Computed values

tetragonal LaEr2In3 (#123) by DFT (PBEsol) => DOS within ~0.2 eV of EF 2.897 states/eV per atom, spin polarisation of the electronic states near the Fermi level -77.30 %, largest local spin magnetic moment μ_spin 2.457 μ_B
tetragonal TaRhCoZn (#119), at p = 5 GPa by HSE06 hybrid DFT => DOS within ~0.2 eV of EF 0.246 states/eV per atom, average Fermi velocity 7.161 10⁵ m/s
hexagonal ZnNi2In (#194) by OFR2 => DOS within ~0.2 eV of EF 0.560 states/eV per atom
cubic CoPdAs (#216), same cell size and shape as RuPdAs by LDA (VWN) => DOS within ~0.2 eV of EF 0.919 states/eV per atom, average Fermi velocity 2.847 10⁵ m/s, largest local spin magnetic moment μ_spin 0.000 μ_B